First-principles data

formula  space group  system  functional  volume [Å³ per atom]
HfZrSi2O8  I-4m2  -4.5% biaxial strain in the (110) plane  DFT (PBEsol)  10.4
trigonal CGe5Si6  #156  ε_biax = +1.6% in the (0001) plane  GFN1-xTB (tight binding)  21.4